Simulation summary

We ran DFT-r2SCAN on tetragonal Mn2NiPd9 (P4/mmm) and found that its Drude plasma frequency is 5.34 eV, its square root of the mean-square Fermi velocity is 4.45 ×10⁵ m/s, its ρ·λ is 10.4 ×10⁻¹⁶ Ω m², its lowest plasma frequency ω_p is 5.28 eV, its max. plasma freq. is 5.37 eV and its best-axis ρλ is 10.1 ×10⁻¹⁶ Ω m².

We ran DFT-r2SCAN on trigonal VFeSb (P-3m1) and found that its Drude plasma frequency is 2.06 eV, its square root of the mean-square Fermi velocity is 3.08 ×10⁵ m/s, its ρ·λ is 36.5 ×10⁻¹⁶ Ω m², its lowest plasma frequency ω_p is 2.02 eV, its max. plasma freq. is 2.08 eV and its best-axis ρλ is 35.7 ×10⁻¹⁶ Ω m².

We ran DFT-r2SCAN on tetragonal Sc3MnCo2 (P4/mmm) and found that its Drude plasma frequency is 2.82 eV, its square root of the mean-square Fermi velocity is 3.54 ×10⁵ m/s, its ρ·λ is 24.1 ×10⁻¹⁶ Ω m² and its transport spin polarization is 68 %.

When tetragonal Sr4CdZn (P4/mmm) is calculated with DFT-r2SCAN, the Drude plasma frequency is 3.09 eV, the square root of the mean-square Fermi velocity is 5.29 ×10⁵ m/s, the ρ·λ is 30.3 ×10⁻¹⁶ Ω m², the lowest plasma frequency ω_p is 2.51 eV, the max. plasma freq. is 3.34 eV and the best-axis ρλ is 25.0 ×10⁻¹⁶ Ω m².

We ran r2SCAN+rVV10 on monoclinic Ba4PN (P2/m) and found that its Drude plasma frequency is 0.71 eV, its square root of the mean-square Fermi velocity is 1.55 ×10⁵ m/s, its ρ·λ is 165 ×10⁻¹⁶ Ω m², its lowest plasma frequency ω_p is 0.27 eV, its max. plasma freq. is 1.05 eV and its best-axis ρλ is 73.6 ×10⁻¹⁶ Ω m².

When tetragonal BiU2O2 (I4/mmm) is calculated with DFT-r2SCAN, the Drude plasma frequency is 1.45 eV, the square root of the mean-square Fermi velocity is 1.56 ×10⁵ m/s, the ρ·λ is 40.4 ×10⁻¹⁶ Ω m², the lowest plasma frequency ω_p is 1.01 eV, the max. plasma freq. is 1.63 eV and the best-axis ρλ is 33.4 ×10⁻¹⁶ Ω m².

When monoclinic CaLaC (C2/m) is calculated with DFT-r2SCAN, the Drude plasma frequency is 2.12 eV, the square root of the mean-square Fermi velocity is 3.03 ×10⁵ m/s, the ρ·λ is 36.7 ×10⁻¹⁶ Ω m², the lowest plasma frequency ω_p is 1.22 eV, the max. plasma freq. is 2.87 eV and the best-axis ρλ is 22.5 ×10⁻¹⁶ Ω m².

When triclinic La3BCCl3 (P-1) is calculated with DFT-r2SCAN, the Drude plasma frequency is 1.30 eV, the square root of the mean-square Fermi velocity is 2.81 ×10⁵ m/s, the ρ·λ is 83.3 ×10⁻¹⁶ Ω m², the lowest plasma frequency ω_p is 0.48 eV, the max. plasma freq. is 2.12 eV and the best-axis ρλ is 31.7 ×10⁻¹⁶ Ω m².

When monoclinic La4Ag2C (C2/m) is calculated with DFT-r2SCAN, the Drude plasma frequency is 1.93 eV, the square root of the mean-square Fermi velocity is 2.43 ×10⁵ m/s, the ρ·λ is 34.3 ×10⁻¹⁶ Ω m², the lowest plasma frequency ω_p is 1.76 eV, the max. plasma freq. is 2.10 eV and the best-axis ρλ is 29.3 ×10⁻¹⁶ Ω m².

When cubic CuCr4RhSe8 (F-43m) is calculated with DFT-r2SCAN, the Drude plasma frequency is 2.13 eV, the square root of the mean-square Fermi velocity is 3.43 ×10⁵ m/s, the ρ·λ is 40.2 ×10⁻¹⁶ Ω m² and the transport spin polarization is -65 %.

When tetragonal Sr2CaZn (P4mm) is calculated with DFT-r2SCAN, the Drude plasma frequency is 3.08 eV, the square root of the mean-square Fermi velocity is 5.13 ×10⁵ m/s, the ρ·λ is 29.3 ×10⁻¹⁶ Ω m², the lowest plasma frequency ω_p is 2.84 eV, the max. plasma freq. is 3.19 eV and the best-axis ρλ is 27.7 ×10⁻¹⁶ Ω m².

When orthorhombic SrZn (Cmcm) is calculated with DFT-r2SCAN, the Drude plasma frequency is 3.33 eV, the square root of the mean-square Fermi velocity is 5.02 ×10⁵ m/s, the ρ·λ is 24.1 ×10⁻¹⁶ Ω m², the lowest plasma frequency ω_p is 1.91 eV, the max. plasma freq. is 5.08 eV and the best-axis ρλ is 11.1 ×10⁻¹⁶ Ω m².